Simulation summary

compound	case	method	remark	result
methylated amorphous SiO2 (a model of SiOCH), with 2.8 Si-CH3 and 1.4 OH per nm²	reaction O-[C3H9Si]* + Cu(dmap)2 → O-Cu(dmap)* + [C3H9Si]dmap (Cu(dmap)2 = bis(1-dimethylamino-2-propoxo)copper) at a full inhibitor layer of (dimethylamino)trimethylsilane (bound by SiMe3(NMe2) + H* → SiC3H9* + C2H7N; 0.7 per nm²), 1.45 nm² cell, gas at 10 Pa	transition-state theory on ωB97M-V//r2SCAN+rVV10	not checked against measurements; one patch of a glass that a learned potential made; the slab may have a lower form; with estimated vibrations	log10 of the net turnover frequency in s⁻¹ at 150 °C, neglecting competing reactions -8.5; log10 of the net turnover frequency in s⁻¹ at 250 °C, neglecting competing reactions -7.4; log10 of the net turnover frequency in s⁻¹ at 350 °C, neglecting competing reactions -6.7
(0001) surface of ruthenium with all fcc hollow sites occupied by hydrogen atoms	reaction MoOCl4 → MoCl4* + O*, 1.01 nm² cell, gas at 10 Pa	transition-state theory on optB88-vdW//r2SCAN+rVV10	r2SCAN+rVV10 missed its lab check on sticking probabilities; another reaction may be faster; crowded by its periodic images; the adsorbed molecule is an ion; the product can fall back, so it assumes a further step that takes 1 s; with estimated vibrations	log10 of the net turnover frequency in s⁻¹ at 150 °C, neglecting competing reactions -15.0; log10 of the net turnover frequency in s⁻¹ at 250 °C, neglecting competing reactions -14.4; log10 of the net turnover frequency in s⁻¹ at 350 °C, neglecting competing reactions -14.0; log10 of the net turnover frequency in s⁻¹ at 450 °C, neglecting competing reactions -13.7
OH-terminated amorphous HfO2 (6.7 OH nm⁻²)	reaction O-H* + Mo(NMe2)4 → O-Mo(NMe2)3* + HNMe2 (Mo(NMe2)4 = tetrakis(dimethylamido)molybdenum), 1.19 nm² cell, gas at 10 Pa	transition-state theory on HSE06-D3(BJ)//r2SCAN+rVV10	r2SCAN+rVV10 missed its lab check on sticking probabilities; a spin crossing wasn't calculated; a structure isn't fully relaxed; its electronic state is in doubt; one patch of a glass that a learned potential made; the path was followed in a higher electronic state	log10 of the net turnover frequency in s⁻¹ at 150 °C, neglecting competing reactions 4.2; log10 of the net turnover frequency in s⁻¹ at 250 °C, neglecting competing reactions 4.1; log10 of the net turnover frequency in s⁻¹ at 350 °C, neglecting competing reactions 3.1; log10 of the net turnover frequency in s⁻¹ at 450 °C, neglecting competing reactions 1.9
clean (110) surface of molybdenum	reaction MoCl5 → MoCl4* + Cl* at a full inhibitor layer of CF3C2H4SH (bound by CF3C2H4SH → C3H4SF3* + ½ H2; 5.9 per nm²), 1.54 nm² cell, gas at 10 Pa	transition-state theory on rev-vdW-DF2//r2SCAN+rVV10	not checked against measurements; from a constrained structure, not a true saddle; the final products' energy is unknown; the top may be a constrained point on the way into the layer; with estimated vibrations	log10 of the net turnover frequency in s⁻¹ at 250 °C, neglecting competing reactions -54.2; log10 of the net turnover frequency in s⁻¹ at 400 °C, neglecting competing reactions -42.4; log10 of the net turnover frequency in s⁻¹ at 550 °C, neglecting competing reactions -34.8
clean (111) surface of copper	reaction Si2Cl6 → Si(SiCl3)Cl2* + Cl* at a full inhibitor layer of aniline (bound by aniline → C6H6N* + ½ H2; 5.4 per nm²), 1.48 nm² cell, gas at 10 Pa	transition-state theory on optB88-vdW//r2SCAN+rVV10	not checked against measurements; a surface atom is drawn up, over an unknown barrier; from a constrained structure, not a true saddle; its electronic state is in doubt; the final products' energy is unknown; with estimated vibrations	log10 of the net turnover frequency in s⁻¹ at 250 °C, neglecting competing reactions -23.3; log10 of the net turnover frequency in s⁻¹ at 400 °C, neglecting competing reactions -18.2; log10 of the net turnover frequency in s⁻¹ at 550 °C, neglecting competing reactions -14.8
TiN(111) surface with a full O monolayer at bulk-continuation N sites, one in three O present as O-H	reaction Mo(C6H6)2 → Mo(C6H6)* + C6H6, 0.93 nm² cell, gas at 10 Pa	transition-state theory on optB88-vdW//r2SCAN+rVV10	r2SCAN+rVV10 missed its lab check on sticking probabilities; a lower path may exist; a structure isn't fully relaxed	log10 of the net turnover frequency in s⁻¹ at 150 °C, neglecting competing reactions -6.7; log10 of the net turnover frequency in s⁻¹ at 250 °C, neglecting competing reactions -5.2; log10 of the net turnover frequency in s⁻¹ at 350 °C, neglecting competing reactions -4.2; log10 of the net turnover frequency in s⁻¹ at 450 °C, neglecting competing reactions -3.5
β-Si3N4(0001) with 6.0 OH and 6.0 NH per nm², carrying the product of O-H* + Mo(MeCp)(CO)2(NO) → O-Mo(CO)2(NO)* + MeCpH	reaction Mo(CO)2(NO)* + H2 → Mo(CO)(NO)(H2)* + CO, 1.50 nm² cell, gas at 10 Pa	transition-state theory on ωB97M-V//r2SCAN+rVV10	not checked against measurements; a higher saddle may lie on the way; the precursor's own reaction is doubtful; the saddle may be that of another motion; the slab has a lower form	log10 of the net turnover frequency in s⁻¹ at 150 °C, neglecting competing reactions -5.2; log10 of the net turnover frequency in s⁻¹ at 250 °C, neglecting competing reactions -3.4; log10 of the net turnover frequency in s⁻¹ at 350 °C, neglecting competing reactions -2.2; log10 of the net turnover frequency in s⁻¹ at 450 °C, neglecting competing reactions -1.4
clean (110) surface of tungsten	reaction [C4H9S]* + Hf(NMe2)4 → NMe2* + [C4H9S]Hf(NMe2)3 (Hf(NMe2)4 = tetrakis(dimethylamido)hafnium) at a full inhibitor layer of butanethiol (bound by BuSH → C4H9S* + ½ H2; 6.1 per nm²), less one molecule per cell,, 1.48 nm² cell, gas at 10 Pa	transition-state theory on rev-vdW-DF2//r2SCAN+rVV10	not checked against measurements; from a constrained structure, not a true saddle; the final products' energy is unknown; the reference layer relaxed to a lower form; with estimated vibrations	log10 of the net turnover frequency in s⁻¹ at 150 °C, neglecting competing reactions -68.6; log10 of the net turnover frequency in s⁻¹ at 250 °C, neglecting competing reactions -56.8; log10 of the net turnover frequency in s⁻¹ at 350 °C, neglecting competing reactions -48.8
Cu2O(100) with 5.6 bridging OH per nm² (a model of copper's native oxide), carrying the product of O-H* + Mo(MeCp)(CO)2(NO) → O-Mo(CO)2(NO)* + MeCpH	reaction Mo(CO)2(NO)* + H2 → MoH(CO)2(NO)* + H* (with that H on an atom that held the fragment), 1.43 nm² cell, gas at 10 Pa	transition-state theory on r2SCAN+rVV10	not checked against measurements; the product can fall back, so it assumes a further step that takes 1 s	log10 of the net turnover frequency in s⁻¹ at 150 °C, neglecting competing reactions -9.0; log10 of the net turnover frequency in s⁻¹ at 250 °C, neglecting competing reactions -7.8; log10 of the net turnover frequency in s⁻¹ at 350 °C, neglecting competing reactions -8.2; log10 of the net turnover frequency in s⁻¹ at 450 °C, neglecting competing reactions -8.5
clean (111) surface of rhodium	reaction [C6H5N]H* + Ru(EtCp)2 → [C6H5N]Ru(EtCp)* + EtCpH (Ru(EtCp)2 = bis(ethylcyclopentadienyl)ruthenium) at a full inhibitor layer of aniline (bound by aniline → C6H6N* + ½ H2; 3.0 per nm²), 0.99 nm² cell, gas at 10 Pa	transition-state theory on optB88-vdW//r2SCAN+rVV10	not checked against measurements; crowded by its periodic images; its electronic state is in doubt; r2SCAN+rVV10's magnetism here may be an artefact; with estimated vibrations	log10 of the net turnover frequency in s⁻¹ at 150 °C, neglecting competing reactions -16.4; log10 of the net turnover frequency in s⁻¹ at 250 °C, neglecting competing reactions -11.2; log10 of the net turnover frequency in s⁻¹ at 350 °C, neglecting competing reactions -9.1
model Ru native oxide: disordered RuO2 overlayer on Ru(0001), 3.8 OH per nm²	reaction Ru(chd)(CO)3 → C9H7O3Ru* + H* (by C-H scission; Ru(chd)(CO)3 = tricarbonyl(1,3-cyclohexadiene)ruthenium), 1.57 nm² cell, gas at 10 Pa	transition-state theory on optB88-vdW//r2SCAN+rVV10	r2SCAN+rVV10 missed its lab check on sticking probabilities; a by-product's leaving isn't counted; a lower, reacted state exists; its electronic state is in doubt; one patch of a glass that a learned potential made; the product can fall back, so it assumes a further step that takes 1 s; with estimated vibrations	log10 of the net turnover frequency in s⁻¹ at 150 °C, neglecting competing reactions -3.1; log10 of the net turnover frequency in s⁻¹ at 250 °C, neglecting competing reactions -3.0; log10 of the net turnover frequency in s⁻¹ at 350 °C, neglecting competing reactions -4.6; log10 of the net turnover frequency in s⁻¹ at 450 °C, neglecting competing reactions -6.1
bare β-Mo2N(001)	reaction Hf(NMe2)4 → C8H23HfN4* + H* (by C-H scission, on the surface's metal atoms; Hf(NMe2)4 = tetrakis(dimethylamido)hafnium), 1.44 nm² cell, gas at 10 Pa	transition-state theory on r2SCAN+rVV10	this method missed its lab check on sticking probabilities; assumes that the H is carried off; its electronic state is in doubt; r2SCAN+rVV10's magnetism here may be an artefact; the slab has a lower form	log10 of the net turnover frequency in s⁻¹ at 150 °C, neglecting competing reactions 4.1; log10 of the net turnover frequency in s⁻¹ at 250 °C, neglecting competing reactions 4.1; log10 of the net turnover frequency in s⁻¹ at 350 °C, neglecting competing reactions 4.0; log10 of the net turnover frequency in s⁻¹ at 450 °C, neglecting competing reactions 4.0
wurtzite-type CoO(0001) surface with a bridging OH coverage of 5.7 nm⁻² (model of the native oxide of Co)	reaction O-H* + Ru(cymene)(chd) → O-Ru(cymene)(chd·H)* (Ru(cymene)(chd) = (1,3-cyclohexadiene)(p-cymene)ruthenium), 1.40 nm² cell, gas at 10 Pa	transition-state theory on rev-vdW-DF2//r2SCAN+rVV10	this method missed its lab check on sticking probabilities; a lower path may exist; the product can fall back, so it assumes a further step that takes 1 s; this method nearly closes the oxide's gap	log10 of the net turnover frequency in s⁻¹ at 150 °C, neglecting competing reactions -9.5; log10 of the net turnover frequency in s⁻¹ at 250 °C, neglecting competing reactions -10.8; log10 of the net turnover frequency in s⁻¹ at 350 °C, neglecting competing reactions -11.6; log10 of the net turnover frequency in s⁻¹ at 450 °C, neglecting competing reactions -12.2
amorphous Ta2O5 with an OH density of 4.7 nm⁻² and an adsorbed O-Ru(cymene)(chd·H)* left by O-H* + Ru(cymene)(chd)	reaction Ru(cymene)(chd·H)* + H2 → Ru(chd·H)(H2)* + cymene (with the co-reactant's H-H bond parted), 1.27 nm² cell, gas at 10 Pa	transition-state theory on optB88-vdW//r2SCAN+rVV10	not checked against measurements; a lower path may exist; an approximate top, which may be no true saddle; an unconfirmed saddle; one patch of a glass that a learned potential made; the slab has a lower form; with estimated vibrations	log10 of the net turnover frequency in s⁻¹ at 150 °C, neglecting competing reactions -8.6; log10 of the net turnover frequency in s⁻¹ at 250 °C, neglecting competing reactions -6.3; log10 of the net turnover frequency in s⁻¹ at 350 °C, neglecting competing reactions -4.7; log10 of the net turnover frequency in s⁻¹ at 450 °C, neglecting competing reactions -3.6
amorphous WO3 with 4.1 OH per nm² (a model of tungsten's native oxide)	reaction [C2H3O2]* + MoCl5 → Cl* + [C2H3O2]MoCl4 at a full inhibitor layer of acetic acid (bound by AcOH + OH* → C2H3O2* + H2O; 3.4 per nm²), less one molecule per cell,, 1.46 nm² cell, gas at 10 Pa	transition-state theory on optB88-vdW//r2SCAN+rVV10	not checked against measurements; from a constrained structure, not a true saddle; one patch of a glass that a learned potential made; with estimated vibrations	log10 of the net turnover frequency in s⁻¹ at 250 °C, neglecting competing reactions -2.1; log10 of the net turnover frequency in s⁻¹ at 400 °C, neglecting competing reactions -1.8; log10 of the net turnover frequency in s⁻¹ at 550 °C, neglecting competing reactions -1.5
Si(100)-(2×1), with one H on each dimer atom, carrying the product of Ru(PhEt)(Et-chd) → Ru(PhEt)* + Et-chd	reaction RuH(PhEt)* + H2 → RuH2(PhEt·H)*, 1.18 nm² cell, gas at 10 Pa	transition-state theory on ωB97M-V//r2SCAN+rVV10	not checked against measurements; a lower path may exist; the path runs on past a lower product; the precursor's own reaction is doubtful; the product can fall back, so it assumes a further step that takes 1 s; with estimated vibrations	log10 of the net turnover frequency in s⁻¹ at 150 °C, neglecting competing reactions -22.9; log10 of the net turnover frequency in s⁻¹ at 250 °C, neglecting competing reactions -20.3; log10 of the net turnover frequency in s⁻¹ at 350 °C, neglecting competing reactions -18.6; log10 of the net turnover frequency in s⁻¹ at 450 °C, neglecting competing reactions -17.3